Simulation summary

formula, space group, case, functional, result
molybdenum diphosphide, Cmc21, pressure: 3 GPa, r2SCAN+rVV10, mean atomic volume 14.4 Å3/atom
ErZr2Ga4, I4/mmm, -, PBEsol, magnetic moment per atom 0.37 μB per atom
SrCr7O12, Im-3, -, PBEsol, ΔHf -2.03 eV atom⁻¹
SnGe4Se5, Immm, -, r2SCAN, mean atomic volume 23.2 Å3/atom